## Nb₇Rh (R3̄m), neutral Nb monovacancy (site 2 of 3), 32-atom cell, Rh-rich growth conditions
r2SCAN+SOC results
remark: doubtful: it includes the strain energy of another functional's geometry
formation energy: 2.45 eV

## AgCu3, (110) film, about 8 Å thick ({100} on the underlying cubic axes), with Pt for the outermost Ag
HSE03 results
calculated band gap: 0.00 eV

## Sc3Ru2Pt (P4/mmm)
r²SCAN results
density of states within about 0.2 eV of the Fermi level: 0.416 states/eV per atom

## ScHfRhZn (P4mm)
optPBE-vdW results
calculated band gap: 0.00 eV

## CrPd₆Sn (P4/mmm), neutral Cr antisite on the Sn site, 32-atom simulation cell
BEEF-vdW results
density of states within about 0.4 eV of the Fermi level: 1.053 states/eV per atom
spin polarisation near the Fermi level: 44.79 %
net spin moment of the cell: 15.82 μB
largest spin moment on one atom: 3.323 μB

## CdCN2 (R-3m), Sc substituting for Cd, 1 in 13
LDA results
remark: doubtful
substitution energy: -3.83 eV

## Ga₆NSbP₂As₂ (Pm)
r²SCAN results
mean distance from P to its 4 nearest neighbours: 2.360 Å
mean distance from Sb to its 4 nearest neighbours: 2.555 Å

## Ni₂CuAl (Pmmm)
PBEsol+DMFT results
largest lasting moment of a d shell in the paramagnet: 0.033 μB
largest instantaneous moment of a d shell: 0.958 μB
mass enhancement of the quasiparticles: 1.254

## SrNiF₄, (010)-oriented film, slab thickness of about 7 Å, surface indexed in the ordered cell
GGA-PBEsol results
remark: not the ground state
largest spin moment on one atom: 1.666 μB

## Sc2TiSnN (P4/mmm), La substituting for Sc, 1 in 12
r²SCAN results
lattice constant a: 4.570 Å
lattice constant c: 4.116 Å
mean distance from the doped site to its 2 nearest neighbours: 2.479 Å
change in volume per atom: 3.365 %

## Mn₃Co₂ (C2/c)
GGA-PBEsol results
elastic Debye temperature: 650.4 K

## Cu₃Si (tricopper silicide) (Pm3̄m), (311) surface, film 9.7 angstroms in thickness
r²SCAN results
mean distance to the nearest neighbour: 2.417 Å
distance between the film's outermost nuclei: 8.522 Å
shortest distance between two atoms: 2.331 Å